Calculated properties

| Formula | Symmetry | System | Theory | Remark | Result |
|---|---|---|---|---|---|
| trigonal SrH$_2$S$_2$ | P-3m1 | 2D sheet, 4 layers | r²SCAN+D4 | - | hole effective mass (harmonic mean over directions) 0.836 m_e |
| Ag2ZnIn2S5 | Cm | - | r²SCAN | - | computed minimum vertical band gap 0.606 eV |
| Cu2InAlTe4 | I-42m | (100) surface, 6.1 Å film | HSE06 | - | computed minimum vertical band gap 1.838 eV |
| Pt4S3Se4Te | P1 | As substituting for S (site 2 of 3), 1 in 6 | PET-OMat-S+D3(BJ) (machine-learned potential) | - | energy of substitution 0.23 eV |
| tetragonal Mn$_2$Fe$_3$Pt$_2$Ni$_3$ | P4mm | (110) surface, 7.3 Å film | HSEsol | not the ground state | workfunction 4.50 eV |
| KAgF3 | Pnma | (100) surface, 12.3 Å film | HSE06 | - | workfunction 6.53 eV |
| Ti2WRu | P4/mmm | (110) surface, 4.3 Å film | r²SCAN+SOC | - | surface energy σ 2.58 J/m² |
| double perovskite Ca$_2$ScOsO$_6$ | - | (010) surface, 5.6 Å film | r²SCAN+D3(BJ)-ATM | not the ground state | maximum local spin moment 1.379 μ_B |
| orthorhombic SnSi$_5$C$_3$Ge$_3$ | Pmm2 | C-site B (site 1 of 3), 1 in 12 | HSE06 | - | N(E) within ~0.4 eV of E$_F$ 0.074 states/eV per atom |
| CaY2Ru | P4/mmm | - | PET-MAD-S 1.6 (machine-learned potential) | - | G$_{Hill}$ 19.79 GPa; Young's modulus E in the Hill approximation 51.10 GPa; elastic modulus C$_{11}$ 107.8 GPa; elastic modulus C$_{12}$ 0.83 GPa; elastic modulus C$_{13}$ 24.95 GPa; elastic modulus C$_{33}$ 55.94 GPa |
| monoclinic AgTl$_2$CrCl$_6$ | C2/m | Tl-site In, 1 in 8 | HSE06 | - | computed largest gap near E$_F$ 2.349 eV; computed HOMO-LUMO energy gap ΔE$_{HL}$ 2.349 eV; total spin magnetic moment of the cell 12 μ_B; maximum local spin moment 2.890 μ_B |
| orthorhombic WInO$_4$ | Cmmm | neutral In antisite on the W site, 24-atom cell, from the pure elements | r²SCAN+SOC | - | E$_f$ 0.32 eV |
| BaMnAs2O8 | C2/m | neutral As vacancy, 36-atom cell | r²SCAN | not the ground state | computed largest gap near E$_F$ 1.110 eV; computed HOMO-LUMO energy gap ΔE$_{HL}$ 1.110 eV |
| hexagonal Ta$_4$GaC$_3$ | P6$_3$/mmc | - | PET-MAD-S 1.6 (machine-learned potential) | - | E$_f$ -0.69 eV per atom |
| TaNi7As2 | I4/mmm | - | r²SCAN | - | N(E) within ~0.2 eV of E$_F$ 0.733 states/eV per atom |
| TaW3 | P4/mmm | - | GGA-PBEsol | - | N(E) within ~0.4 eV of E$_F$ 0.400 states/eV per atom |